{"compound": "amorphous In-Zn-O with In:Zn = 1:2", "system": "O atom (bonded to 1 In and 3 Zn at 1.90 to 2.08 Å), defect-free, quenched sample 6", "method": "r²SCAN", "remark": "such values missed their lab check; a learned potential made the glass", "¹⁷O quadrupole coupling C_Q (eQV_zz/h) [MHz]": -2.51, "EFG asymmetry parameter η": 0.17}
{"compound": "(Na, F) co-substituted perovskite BaTiO3 (1 Na on Ba sites and 1 F on O sites per 8 formula units)", "system": "lowest arrangement found, stress-free, space group P1, pseudocubic axes a ≤ b ≤ c", "method": "PBEsol on r2SCAN+rVV10 geometries", "remark": "not checked against measurements; functionals give different space groups", "⟨Z*_aa⟩ of Ti [e]": 6.84, "⟨Z*_bb⟩ of Ti [e]": 6.18, "average c-axis Born charge of titanium [e]": 5.56, "⟨Z*_aa⟩ of O [e]": -3.20, "⟨Z*_bb⟩ of O [e]": -2.98, "average c-axis Born charge of oxygen [e]": -2.76}
{"compound": "Ga dangling bond back-bonded to three N atoms near the interface of SiO2 on the polar faces of Al0.25Ga0.75N", "system": "0.6 Å into the Al0.25Ga0.75N from interface 1, the metal face, (0001), of Al0.25Ga0.75N against SiO2, total charge 0, reaction: among the atoms of Ga• + H2O, a step that breaks Ga-O and O-H and forms Al-O, Ga-H, Ga-O and Ga-O", "method": "RPBE + transition-state theory with a kT/h prefactor", "remark": "one path at one site in one model; a more direct path may be much lower; may include a change elsewhere in the stack; the reactants have a lower arrangement; not checked against measurements", "log10 of the ZPE-corrected forward rate constant in s⁻¹ at 125 °C": -2.9, "log10 of the ZPE-corrected forward rate constant in s⁻¹ at 400 °C": 3.8}
{"compound": "β-trisilicon tetranitride", "system": "titanium–vacancy defect pair (Ti(Si)–V(N)), charge +3, on the N site with 3 Si at 1.73 Å, atom: Si with 3 N at 1.66 Å, 2.4 Å from the defect", "method": "PBEsol ΔSCF on r2SCAN geometries", "remark": "such values missed their lab check; the frozen core may make Si's shifts 10 to 20% too large", "Si 2p core-level shift (CLS) referenced to the ideal bulk crystal [eV]": 2.00}
{"compound": "gas-phase ligand-exchange reaction MoH2Cl3 + SiH4 → MoH3Cl2 + SiH3Cl", "method": "ωB97X-D3(BJ)", "reaction entropy change ΔS at 298 K and a pressure of 1 bar [J/(mol K)]": 2.6, "vibrational zero-point term in Δ_rH [kJ mol⁻¹]": 4.9}
{"compound": "CH3OH(ads) → CH2OH(ads) + H(ads) on Ru(0001) at a CO precoverage of 5.9 nm⁻²", "system": "1.02 nm² cell", "method": "rev-vdW-DF2", "remark": "this method missed its lab check on clean surfaces' barriers", "activation barrier relative to the adsorbed reactant [eV]": 0.79, "transition-state energy relative to the separately adsorbed products [eV]": 0.90, "ΔΔE_TS (covered − clean, each vs. gas phase) [eV]": -0.17}
{"compound": "amorphous In-Ga-O with In:Ga = 1:5", "system": "O atom (bonded to 1 In and 2 Ga at 1.88 to 2.13 Å), defect-free, quenched sample 4", "method": "HSE06 on r2SCAN geometries", "remark": "such values missed their lab check; a learned potential made the glass", "¹⁷O quadrupole coupling C_Q (eQV_zz/h) [MHz]": -4.25}
{"compound": "hydroxylated (001) surface of monoclinic HfO2 with 7.6 bridging OH groups per nm²", "system": "band of the antisymmetric Hf-O stretch of O bonded to two Hf and Mo (mixed with the Hf-O stretch of O bonded to two Hf and Mo; antisymmetric Mo-O stretch of O bonded to two Hf and Mo; the lower in wavenumber of 2 such; one mode per cell) at the reacting site after the step O-H* + O-MoO2Cl* → (O)2MoO2* + HCl (earlier: MoO2Cl2 binds at O-H and loses Cl as HCl), 1.1 nm² cell", "method": "rev-vdW-DF2", "remark": "the product may have lower forms", "mean bond distance of the stretching bonds [Å]": 2.076}
{"compound": "dimerized Si0.5Ge0.5(100) (2×1) precovered with one H per dimer atom and loaded with an additional 0.8 HCl per nm²", "system": "recoil ejection of SiCl from the surface, kick along the outward normal to the group SiCl as a whole, which has 1 Si-Si and 2 Si-Ge bonds to the surface and whose Si lies 1.93 Å below the highest atom, 1.22 nm² cell at 0 K, one trajectory after a recoil of 8.763 eV", "method": "r2SCAN molecular dynamics", "out-of-plane translational kinetic energy of the SiCl group at time 10.02 fs [eV]": 7.83, "out-of-plane translational kinetic energy of the SiCl group at time 20.92 fs [eV]": 5.86, "out-of-plane translational kinetic energy of the SiCl group at time 35.04 fs [eV]": 3.81, "out-of-plane translational kinetic energy of the SiCl group at time 50.44 fs [eV]": 2.76, "out-of-plane translational kinetic energy of the SiCl group at time 70.24 fs [eV]": 1.94, "out-of-plane translational kinetic energy of the SiCl group at time 92.24 fs [eV]": 1.36}
{"compound": "hydroxylated bixbyite In2O3(111) with 3.4 bridging OH/nm²", "system": "reaction OH* + phenol → OPh* + H2O (surface group's replacement), 1.78 nm² cell", "method": "r2SCAN+rVV10", "remark": "not checked against measurements", "ΔE_ads before reaction (negative if bound) [eV]": -1.58, "reaction energy at the most stable site found, from separated reactants to separated products [eV]": -0.78}
{"compound": "cubic titanium(III) nitride", "space_group": "Fm-3m", "system": "carbon trapped by the titanium vacancy, C next to 1 N, host N displaced off the lattice sites", "method": "r²SCAN", "remark": "rough, from a coarse k-mesh", "relaxation volume [Å^3]": 4.1}
{"compound": "Si3H8* + Br* -> SiH3SiH2SiH2* + HBr* on Si/Ti-terminated C54 TiSi2 (131) (lattice parameters a < b < c)", "method": "optB88-vdW//rev-vdW-DF2", "remark": "the same calculation in rev-vdW-DF2 missed its lab check; the saddle has no imaginary mode on a rigid slab; close to its periodic image, so may depend on the cell's size", "E_a relative to separately adsorbed reactants [eV]": 2.16}